Computed values

compound	symmetry	case	method	remark	result
VScS2Se2	P3m1	-	r²SCAN+rVV10	-	average DOS within approximately ±0.4 eV of the Fermi level 0.319 states/eV per atom; spin polarization P close to the Fermi level 11.80 %; largest on-site spin moment 0.939 μB
AlGa2As3	P3m1	neutral native As interstitial, 24 atoms per supercell	PBE0	-	computed max. energy gap near E_F 1.282 eV; computed energy gap between occupied and unoccupied states 1.282 eV; largest on-site spin moment 0.319 μB
ordered W0.75Mo0.25SeTe	Pmm2	-	PBE+D3(BJ)	-	cell length a 3.388 Å; lattice parameter b 13.37 Å; c lattice constant 5.854 Å
ordered NbAs0.5P0.5	Imm2	Si on the As site, 1 in every 9 substituted	optB88-vdW	doubtful: it includes the strain energy of another functional's geometry	substitution energy E_sub 0.81 eV
ordered Hf0.25Ti0.5Zr0.25O2	P422	-	GGA-PBEsol	doubtful: the cell and its end members may not have kept one structure	energy relative to the composition-weighted average of Hf3ZrO8 and Ti3ZrO8 in their P-42m forms -43.93 meV atom⁻¹
Mo3NbSe5Te3	P3m1	-	rev-vdW-DF2	-	cell length a 3.424 Å; c lattice constant 26.67 Å
Ga2Sc2Li	P4/mbm	-	rev-vdW-DF2	-	average DOS within approximately ±0.4 eV of the Fermi level 0.756 states/eV per atom
ordered Sn0.5Ge0.5Se0.5Te0.5	P4mm	(110) slab, t_film = 5.9 Å	GGA-PBEsol	-	IP 4.22 eV
NiCo2Si6	I4/mmm	(100) slab, t_film = 3.8 Å	GGA-PBE	-	surface energy σ 1.50 J/m²
BaSrZrTiO6	P42/m	V substituting for Zr, 1 in 4	DFT-LDA	-	computed max. energy gap near E_F 1.462 eV; computed energy gap between occupied and unoccupied states 0.000 eV
Sc3InN4	R-3m	neutral In vacancy, 32-atom cell, from the pure elements	GGA-PBE	doubtful: it includes the strain energy of another functional's geometry	ΔE_f 4.25 eV
face-centered cubic palladium	-	(111) slab, t_film = 11.2 Å	GGA-PBEsol	-	average DOS within approximately ±0.2 eV of the Fermi level 2.216 states/eV per atom